RPBE-D3//r2SCAN+rVV10 run on atomic Cl adsorbed on hydroxylated monoclinic HfO2(-111), with 2.3 terminal OH, 2.3 bridging OH and 2.3 H2O per nm², areal density of adsorbates: 0.76 nm⁻² (remark: not checked against measurements) finished: energy of adsorption, negative when adsorption is favorable = -1.11 eV, adsorption energy using one-half the total energy of free Cl2 as the zero = 0.19 eV
optB88-vdW//r2SCAN+rVV10 run on dried a-SiO2 substrate with strained Si exposed at the surface and free OH at 1.4 groups/nm², reaction GeH4 → GeH3* + H* (opening one of the surface's Si-O bonds), cell footprint 1.45 nm² (remark: r2SCAN+rVV10 missed its lab check on barriers; one patch of a glass that a learned potential made; the slab has a lower form) finished: activation energy from the adsorbed state = 0.58 eV, TS energy relative to separated reactants = 0.16 eV
transition-state theory on r2SCAN+rVV10 run on clean molybdenum (110) surface, reaction [C4H9S]* + Ru(EtCp)2 → EtCp* + [C4H9S]Ru(EtCp) (Ru(EtCp)2 = bis(ethylcyclopentadienyl)ruthenium) at a full inhibitor layer of butanethiol (bound by BuSH → C4H9S* + ½ H2; 5.9 per nm²), cell footprint 1.54 nm², gas pressure set to 10 Pa (remark: not checked against measurements; a structure isn't fully relaxed; an inhibitor lifts off the surface, over an unknown barrier; from a constrained structure, not a true saddle; with estimated vibrations) finished: log10(A / s⁻¹) for the reaction from the adsorbed state at 250 °C = 12.9, log10 of the forward rate constant from the adsorbed state (s⁻¹) at 250 °C = -73.5
HSE06 on r2SCAN geometries run on ZnTe (zinc telluride) (F-43m), Ca substituting for Zn at an intrinsic stacking fault (ISF) on (111), charge state 0 (remark: not checked against measurements) finished: E_seg at the site nearest the fault plane, negative for binding = -0.087 eV
rev-vdW-DF2 run on C2/Ru(0001) finished: shortest C–Ru bond length between adsorbate and surface = 2.02 Å, internal C-C bond length of the adsorbate = 1.38 Å
r2SCAN + T-matrix run on 3C-SiC (F-43m), Cr on Si's site, neutral, 2 unpaired electrons (remark: not checked against measurements; leaves out scattering by the defect's spin or reorientation) finished: phonon-scattering resonance frequency f_res = 6.6 THz
scalar-relativistic PBE0 run on neutral P atom interacting with a neutral La atom in vacuum, lowest electronic state found, head-on collision, vs. center-of-mass energy (remark: not checked against measurements) finished: turning-point distance for a collision energy of 1 eV = 1.824 Å, turning-point distance for a collision energy of 3 eV = 1.757 Å, turning-point distance for a collision energy of 10 eV = 1.608 Å, turning-point distance for a collision energy of 30 eV = 1.398 Å, turning-point distance for a collision energy of 100 eV = 1.113 Å, turning-point distance for a collision energy of 300 eV = 0.824 Å
PBE0-D3(BJ)/SMD//B3LYP-D4 run on the aqueous cleavage of the Si-O bond of Si(OH)3-OH by acid hydrolysis with H3O⁺, 3 further explicit waters, etchant at 1 mol/L, associative path (remark: this method missed its lab check; the change with temperature is unreliable; probably too high, as the hydronium must stay beside the bond) finished: log10 of the reaction rate per bond in 1/s from the Eyring equation at 80 °C with 1 M etchant = 1.3, log10 of the reaction rate per bond in 1/s from the Eyring equation at 160 °C with 1 M etchant = 1.8
r²SCAN run on Si dangling-bond site (backing atoms Si, Si, O) with incorporated fluorine in the vicinity of the interface of HfO2 with (001)-oriented Si, d = 0.5 Å into Si, interface 1: upper Si(001)/HfO2 (remark: one site in one model; the site was built around H, so may be tight; a lower structure may be missing; not checked against measurements) finished: binding energy with respect to atomic F (positive = exothermic binding), q = 0 → 0 = 6.25 eV, energy gained on binding a free fluorine atom when the Fermi level lies at the valence band maximum of silicon = 6.25 eV, binding energy relative to an isolated F atom with the Fermi level at Si midgap (positive = bound) = 6.25 eV, binding energy referenced to a single F atom in vacuum (n-type limit with EF at the Si CBM, positive for exothermic binding) = 6.25 eV
optB88-vdW//r2SCAN+rVV10 run on amorphous WO3 with an OH density of 4.1 nm⁻², as a model of native W oxide, MoCl5 adsorbed on a full inhibitor layer of bis(dimethylamino)dimethylsilane (bound by SiMe2(NMe2)2 + 2 H* → SiC4H13N* + C2H7N; 2.0 per nm²), less one molecule per cell,, cell footprint 1.46 nm² (remark: not checked against measurements; one patch of a glass that a learned potential made) finished: molecular ΔE_ads (negative for binding) = -1.89 eV
r²SCAN run on low-density amorphous structure of InGaZnO4 at 5.24 grams per cubic centimetre, Ga atom (bonded to 4 O; 2.54 Å from the defect) at interstitial H (charge -1; as a hydroxyl; nearest metals Zn at 2.5 Å, Ga at 2.5 Å, In at 2.6 Å, In at 2.7 Å and Zn at 3.0 Å) (remark: such values missed their lab check; a learned potential made the glass; metals trap two of the electrons, and in HSE06 such forms are almost never as stable as charge +1; includes a lasting rearrangement of the glass) finished: C_Q (e²qQ/h) of ⁷¹Ga = -22.0 MHz, quadrupolar asymmetry parameter ηQ = 0.50
RPBE run on Sigma 25 (534)[11-2] symmetric tilt CSL boundary in Nb (BCC) (remark: not checked against measurements; may depend on the cell's size) finished: separation work = 3.43 J m-2
LDA run on RP-type layered perovskite Sr3Ti2O7, (001) film at -2% biaxial strain, space group Ccce, the ideal Ruddlesden-Popper cell's axes a ≤ b (remark: not checked against measurements) finished: lattice parameter a = 3.773 Å, unit cell parameter b = 3.773 Å, c-axis length = 20.396 Å, cell volume per formula unit = 145.15 Å3, mean octahedron–anion–octahedron bond angle = 170.6 deg
DD-RSH-CAM run on alpha-Al2O3 (R-3c), interstitial As (remark: a lower state may be missing; the guest may have taken a host atom's site; an unsure finite-size correction; the host's gap may be too wide; this method missed its lab check) finished: (5+/3+) level relative to the valence band maximum = 3.28 eV, (5+/3+) level's depth below the conduction band minimum = 6.70 eV
optB88-vdW//r2SCAN+rVV10 run on amorphous Si3N4 with 4.3 NH2 and 4.3 NH per 100 Å² of surface, full inhibitor layer of pinacolborane (bound by HBpin + H* → BC6H12O2* + H2), 1.16 nm² periodic slab, molecular surface concentration 1.7 nm⁻² (remark: r2SCAN+rVV10 missed its lab check on layers' densities and losses; one patch of a glass that a learned potential made; the slab has a lower form) finished: total reaction energy of the layer divided by its number of molecules = -1.38 eV, ΔE for re-adding the most weakly bound molecule to the layer = -1.43 eV
transition-state theory on CCSD(T)//PBE0-D3(BJ) run on the gas-phase reaction AlH2(nPr) → AlH3 + propene (remark: not checked against measurements) finished: log10 of the high-pressure-limit unimolecular rate constant k∞ in s⁻¹ at 200 °C = 0.0, log10 of the high-pressure-limit unimolecular rate constant k∞ in s⁻¹ at 300 °C = 2.3, log10 of the high-pressure-limit unimolecular rate constant k∞ in s⁻¹ at 400 °C = 3.8
LDA run on scandium and tungsten co-doped HfO2, monoclinic P21/c polymorph, 6.25% and 3.12% of cation sites respectively, fully relaxed Hf29Sc2WO64 supercell, one special quasi-random structure finished: mean static dielectric constant at fixed strain = 18.0, lowest principal clamped static permittivity ε^S = 14.5, middle eigenvalue of the static dielectric tensor at fixed strain = 18.7, largest principal static dielectric constant at fixed strain = 20.8
a collision-limit estimate on r2SCAN-D4//PBE0-D3(BJ) run on the gas-phase reaction GaMe(OMe)2 → Ga(OMe)2 + Me (remark: not checked against measurements) finished: common logarithm of an upper bound on the high-pressure-limit rate constant in s⁻¹ at 200 °C = -13.9, common logarithm of an upper bound on the high-pressure-limit rate constant in s⁻¹ at 300 °C = -8.3, common logarithm of an upper bound on the high-pressure-limit rate constant in s⁻¹ at 400 °C = -4.4
B2GP-PLYP-D3(BJ)//ωB97X-D3(BJ) run on gas-phase dissociative electron attachment e⁻ + MoO2EtCl → MoO2Et + Cl⁻ (remark: not checked against measurements) finished: 0 K thermochemical limit for the reaction = 0.95 eV
transition-state theory on rev-vdW-DF2//r2SCAN+rVV10 run on bare Cu(111), reaction HfCp(NMe2)3 → C11H22HfN3* + H* (by C-H scission; HfCp(NMe2)3 = (cyclopentadienyl)tris(dimethylamido)hafnium) at a full inhibitor layer of butyl(dimethylamino)dimethylsilane (bound by SiMe2(nBu)(NMe2) → SiC8H20N* + ½ H2; 1.3 per nm²), 1.48 nm² cell, gas at 10 Pa (remark: not checked against measurements; a product has no bond to the surface, and might desorb; assumes that the H is carried off; with estimated vibrations) finished: log10 of the net rate per site in s⁻¹ at 150 °C, ignoring competing reactions = -7.8, log10 of the net rate per site in s⁻¹ at 250 °C, ignoring competing reactions = -6.8, log10 of the net rate per site in s⁻¹ at 350 °C, ignoring competing reactions = -6.1
RPBE//rev-vdW-DF2 run on reaction Si3H8* + Cl* → SiH3SiH2SiH2* + HCl* on Si-terminated C54-TiSi2(111) precovered with 10.3 Cl per nm², 1.36 nm² of surface per periodic cell (remark: not checked against measurements; the surface itself rearranges; the layer rearranges into a lower form than its reference; an adsorbed state may be short-lived; it may split as it lands; the layer has a lower arrangement that the search missed; may include a further rebuilding of the surface) finished: energy change of the surface reaction, each species adsorbed on its own = 1.21 eV
ωB97M-V/SMD//B3LYP-D4 run on the aqueous cleavage of the Si-H bond of SiHF2-H by OH⁻, 3 further explicit waters, etchant at 1 mol/L, associative path (remark: this method missed its lab check; no saddle was found, so a constrained structure stands in for it) finished: ΔG_TS1 referenced to the separate reactants (Si–O bond making and H transfer, T = 25 °C) = 32.0 kJ/mol, G(TS3) − ΣG(isolated reactants) for Si–O bond making with H transfer at 25 °C = 11.8 kJ/mol
r2SCAN ΔSCF run on Ga2O3 with an amorphous structure, O atom (neighbours Ga at 1.86 Å (which has 4 O), Ga at 1.91 Å (4 O), Ga at 2.03 Å (5 O); 3.89 Å from the defect) at interstitial H (charge -1; as H on metal; nearest metals Ga at 1.6 Å, Ga at 1.9 Å, Ga at 2.8 Å, Ga at 2.9 Å and Ga at 2.9 Å) (remark: not checked against measurements; a learned potential made the glass; usually not the lowest form at this charge; without the cell's charged background, about 0.2 eV higher per unit of positive charge) finished: O 1s binding energy relative to the average for oxygen in the defect-free film = -0.25 eV
PBE0-D3(BJ)//ωB97X-D3(BJ) run on gas-phase dissociation BHMeCl → BHMe + Cl (remark: not checked against measurements) finished: energy required to break the bond at T = 0 K = 5.30 eV
ωB97M(2)//PBE0-D3(BJ) run on gas-phase reaction InMe(NH2)2 → In(NH2)2 + Me (remark: not checked against measurements) finished: reaction enthalpy for bond cleavage at 298 K = 273.3 kJ/mol
r²SCAN run on extra Zn atom in low-density amorphous SiO2, averaged over the lowest-energy site in each cell (remark: not checked against measurements; the glass is a bond-switching model) finished: (2+/0) level relative to the valence band maximum = 2.29 eV
RPBE run on SiO2 on Si(110), Si dangling bond (backed by three Si, a centre of the Pb family) near the interface, 0.9 Å into the Si from interface 1, total charge 0, reaction: Si• + NH3 → Si-NH2 + H (remark: one path at one site in one model; the released atom ends up bonded, not free; an end point may not be fully relaxed; more than one step, with one saddle converged; the path dips below its start; not checked against measurements) finished: forward activation energy = 0.63 eV
r2SCAN-D4//ωB97X-D3(BJ) run on electron-impact ion-pair formation from gas-phase MoOCl giving MoCl⁺ and O⁻ (remark: not checked against measurements) finished: 0 K thermochemical limit for the reaction = 13.11 eV
r²SCAN run on amorphous In-Ga-Zn oxide (In:Ga:Zn = 4:2:3), Ga atom (bonded to 4 O; 3.20 Å from the defect) at interstitial H (charge -1; as H on metal; nearest metals Zn at 1.7 Å, In at 2.0 Å, Zn at 2.4 Å, Ga at 3.2 Å and In at 3.2 Å) (remark: such values missed their lab check; a learned potential made the glass; usually not the lowest form at this charge) finished: C_Q (e²qQ/h) of ⁷¹Ga = 16.6 MHz, quadrupolar asymmetry parameter ηQ = 0.47
r²SCAN run on a-InGaZnO (In:Ga:Zn = 10:1:1), O atom (bonded to 4 In; 2.68 Å from the defect) at an O vacancy holding two H (charge +2; as one H on metal and a hydroxyl; the missing O was bonded to 4 In; nearest metals In at 2.1 Å, In at 2.2 Å, In at 2.3 Å, In at 2.3 Å and In at 3.4 Å) (remark: not checked against measurements; a learned potential made the glass; without the cell's charged background, about 0.2 eV higher per unit of positive charge; with the core hole its sign may differ) finished: O 1s binding energy shift in the initial-state approximation, relative to the O mean in the pristine film = 0.28 eV, change in the atom's initial-state O 1s binding energy on introducing the defect = 0.43 eV
RPBE run on RhAl (Pm-3m), interstitial Rh (remark: the same calculation in r2SCAN missed its lab check on diffusion in compounds) finished: E_mig = 0.37 eV, activation energy for diffusion (formation + migration), stoichiometric crystal at 300 °C = 7.00 eV
r2SCAN+rVV10 run on wurtzite Al0.75Sc0.25N with Ga on 8.33% of the cation sites, (0001) film at -3% biaxial strain, one quasi-random Al32Sc12Ga4N48 cell, uniform polarization reversal through the layered hexagonal structure (remark: this method missed its lab check; real films switch at far lower fields) finished: forward-switching intrinsic Ec, from the steepest gradient of the energy–polarization path = 42.0 MV/cm, intrinsic coercive field from the maximum slope of the switching path, backward = 41.9 MV/cm